| compound | system | method | remark | screening component of the substrate-referenced aluminum 2p3/2 binding-energy shift [eV] |
|---|---|---|---|---|
| AlN(0001) with 3/4 ML of F (1 ML = one per top-layer Al atom) | surface Al atom (bonded to 3 N and F; 1.8 Å below the adsorbate-free surface's top heavy atom; one of 2 alike) beside intact adsorbed NH3, coverage 1.00 per nm² | r2SCAN ΔSCF on r2SCAN+rVV10 geometries | its lab check passed, but had no case like this; the slab has an unscreened polarization field; a bond of the surface opens | 0.30 |